Within r²SCAN, the (131) surface of MnCo3B2 (space group Fmm2) is found to have a surface energy of 2.6 J/m². The (101) surface of Cr2SnO6 (space group P42/mnm) was studied in r²SCAN, where its surface energy equals 1.0 J/m². Within r²SCAN, the (111) surface of LiFeIr2 (space group Fm-3m) is found to have a surface energy of 2.4 J/m². Within r2SCAN+rVV10, the (001) surface of AgI (space group I4/mmm) is found to have a surface energy of 0.1 J/m². Within r²SCAN, a (10-12)-oriented AlO3Ti6 surface (space group P63/mmc, no. 194) is found to have a surface energy of 2.1 J/m². a (1 1 0)-oriented Cu5Sc3 surface (space group P4/mmm, no. 123) was studied in PBEsol, where its surface energy equals 1.4 J/m². a (2 0 1)-oriented OSnTaTi6 surface (space group Pmn21, no. 31) was studied in r²SCAN, where its surface energy equals 2.0 J/m². Within r2SCAN+rVV10, a (1 1 0)-oriented beta-NaFeO2-type InLiSe2 surface is found to have a surface energy of 0.6 J/m². Within r²SCAN, a (12-34)-oriented Ir2RuZn9 surface (space group P-3m1, no. 164) (remark: perhaps lowered by a distortion) is found to have a surface energy of 1.2 J/m². a (1 1 -1)-oriented Ca2HfO6Si surface (space group P21/c, no. 14) was studied in r²SCAN, where its surface energy equals 1.4 J/m². Within r²SCAN, a (1 0 0)-oriented O8PdZn6 surface (space group Fm-3m, no. 225) is found to have a surface energy of 0.9 J/m². Within r²SCAN, a (0 0 1)-oriented BaSSe3Sn2Sr surface (space group P21, no. 4) is found to have a surface energy of 0.3 J/m². a (0 0 1)-oriented Cu3PTe4 surface (space group I-42m, no. 121) was studied in r2SCAN+rVV10, where its surface energy equals 0.5 J/m². Within r2SCAN+U+rVV10, the (511) surface of Cu2O (space group C2/m) (remark: may be polar) is found to have a surface energy of 1.1 J/m². a (0 0 1)-oriented Al2BiLaO6 surface (space group Cmc21, no. 36) was studied in r²SCAN (remark: may be polar), where its surface energy equals 1.2 J/m². Within r2SCAN+rVV10, a (0001)-oriented NaNbSe2 surface (space group P63/mmc, no. 194) is found to have a surface energy of 0.8 J/m². Within r2SCAN+rVV10, a (3 1 0)-oriented SiTe2 surface (space group Ibam, no. 72) is found to have a surface energy of 0.2 J/m². a (2 1 0)-oriented BNi3 surface (space group Pnma, no. 62) (spin polarization neglected) was studied in r²SCAN, where its surface energy equals 2.8 J/m². a (2 0 1)-oriented O9Ta2Zn4 surface (space group C2/c, no. 15) was studied in r²SCAN (remark: perhaps lowered by a distortion), where its surface energy equals 0.9 J/m². Within r²SCAN, a (0 0 1)-oriented O5PbTi2 surface (space group Pmmn, no. 59) is found to have a surface energy of 0.5 J/m². a (1 0 0)-oriented Cu4Mo5O17 surface (space group P-1, no. 2) was studied in r²SCAN, where its surface energy equals 0.4 J/m². Within r²SCAN, a (1 0 1)-oriented NbO4V surface (space group Pbcn, no. 60) is found to have a surface energy of 1.1 J/m². a (2 1 1)-oriented ordered AuGa0.5Al1.5 surface (space group Pn-3m, no. 224) was studied in r²SCAN, where its surface energy equals 1.3 J/m². Within r2SCAN+rVV10, a (1 0 5)-oriented HfSe surface (space group I41md, no. 109) is found to have a surface energy of 1.8 J/m².